DFT results

MACE-MPA-0 (machine-learned potential) predicts that BaZrGe2 (Pmn21) (+2% uniaxial strain along [010]) has a total energy per atom referenced to zero strain of 1.893 meV per atom and a longitudinal stress in uniaxial tension (+) or compression (−) of 1.179 GPa.
rev-vdW-DF2 gives a sheet of BN (+2% biaxial strain in its plane) a total energy per atom referenced to zero strain of 22.51 meV per atom and an average in-plane stress (tensile positive) of 6.460 N/m.
PET-OMat-S+D3(BJ) (machine-learned potential) gives rhombohedral cadmium dichloride (CdCl2) (R-3m, #166) (under uniaxial strain of +2% in the [11-20] direction) a total energy per atom referenced to zero strain of 1.296 meV per atom and a longitudinal stress in uniaxial tension (+) or compression (−) of 0.804 GPa.
MACE-MPA-0+D3(BJ) (machine-learned potential) gives CsSb2Se4 (P-1) (+2% biaxial strain in the (001) plane) a total energy per atom referenced to zero strain of 2.268 meV per atom and a mean in-plane stress σ∥ (positive = tensile) of 0.569 GPa.